Computed values

With r²SCAN, we obtain for MgAl2Ge3 (I4_1/amd, #141) a mass per unit volume of 4.61 g/cm³, an E_compound − E_competing phases of 298 meV atom⁻¹, a cohesive energy of 3.23 eV atom⁻¹ and a N(EF) of 0.37 per eV per atom.
Calculations on Sn3(BO3)2 (R-3c, #167) with r2SCAN+rVV10 yield a CBM effective mass of 1.87 m_e.